{"compound": "Au4Co5Sn3", "space_group": "P3m1", "method": "DFT-PBEsol", "D(E) averaged from about 0.4 eV below to about 0.4 eV above E_F [states/eV per atom]": 1.068, "spin polarization near E_F [%]": -59.69, "largest local magnetic moment (spin contribution) [μB]": 1.658}